Simulation summary

GeBi<sub>2</sub>Te<sub>4</sub>, nanosheet, +2% uniaxial strain along the shortest lattice vector, other dimensions fixed
functional: r2SCAN
hole conductivity effective mass (directional harmonic mean): 0.542 mₑ
E<sub>strain</sub>: 2.211 meV atom⁻¹
σ<sub>2D</sub> (uniaxial, tensile positive): 1.635 N/m